tetragonal MnAgAl2 (P4/mmm, no. 123), Fe_{Mn} defect, 1 out of 8; r2SCAN; a: 2.813 Å; unit-cell parameter c: 7.514 Å; ⟨d⟩ from the doped site to its 12 NNs: 2.675 Å; ΔV_atom/V_atom: -0.579 %
monoclinic Pd3AuCu2Sn8 (Pm, no. 6); PBEsol; cell volume per atom: 21 Å³/atom
orthorhombic NaCa3Bi2H (100) surface (Immm, no. 71), film thickness 11.5 Å; vdW-DF-cx; calculated band gap: 0.0 eV
SnHgS2 (P-3m1); HSE06; calculated min. direct gap: 1.033 eV
orthorhombic Ag2CrGaF8 (Cmmm, no. 65), Vac_{F}^{×} defect (next to 1 Ga), supercell size: 24 atoms; r2SCAN (remark: doubtful: a label or description may not fit the structure that was computed); mean outward relaxation of the nearest neighbours around the defect: 0.004 Å
monoclinic Pt2NiAgCu8 (P2/m, no. 10), Vac_{Cu}^{×} defect (site 3 of 5), 24-atom host supercell, chemical potentials taken from the elemental phases; r2SCAN; formation energy: 1.5 eV
trigonal Cs3ClBr2 (10-10) surface (P-3m1, no. 164), film thickness 13.0 Å; r2SCAN+SOC (remark: doubtful: it includes the strain energy of another functional's geometry); E_surf: 0.3 J/m²
tetragonal Nb2MoSi2 (P4/mbm, no. 127); PBEsol; cell volume per atom: 15 Å³/atom
Pb2CdSnSe4 (R3m), (11-20) surface, 4.2 Å film; HSE06; average nearest-neighbor distance: 2.743 Å; slab thickness d between the centres of the outermost atoms: 2.247 Å; minimum nearest-neighbour distance: 2.692 Å
rhombohedral KNa2YCl6 (R-3, no. 148); HSE06; cell volume per atom: 30 Å³/atom
orthorhombic ordered PtGe0.5Si0.5 (Pmc21, no. 26), Vac_{Pt}^{×} defect (site 1 of 4), 32-atom host supercell, chemical potentials taken from the elemental phases; PBEsol; formation energy: 1.4 eV
rhombohedral Ba2NH (R3m, no. 160), Vac_{Ba}^{×} defect (site 1 of 2), supercell size: 28 atoms; r2SCAN; total spin moment m_s of the cell: 2 Bohr magnetons; largest single-site spin moment (m_max): 0.433 Bohr magnetons
La2Sc, (110) film, about 10 Å thick, with Ag for the outermost La; vdW-DF; work function φ: 3.1 eV
orthorhombic Ta3W3Mo2 (Amm2, no. 38), Mo_{Ta}^{×} defect (next to 2 Mo, 2 Ta and 4 W), 32-atom host supercell, chemical potentials taken from the elemental phases; PET-MAD-S 1.6 (machine-learned potential); formation energy: 0.0 eV
orthorhombic Ta2Cr3Mn (Cmmm, no. 65); PET-OMat-S (machine-learned potential); cell volume per atom: 14 Å³/atom
Ni6In2SnSb (P-6m2), neutral Sb-on-In antisite, 30-atom cell, from the pure elements; PBEsol; formation energy: -0.6 eV